Computed values

| Compound | Symmetry | Functional | V/N [Å³/atom] |
|---|---|---|---|
| Pt2S2SeTe | P21/m | rev-vdW-DF2 | 20.8 |